Simulation summary

We ran r2SCAN+rVV10 on one vanadium atom on free-standing monolayer 1H-MoS2 with oxygen in place of one sulfur of the upper face (relaxed adsorption configuration, approached from below) (remark: this method missed its lab check) and found that its z (mid-plane of the sheet = 0) is -2.85 Å.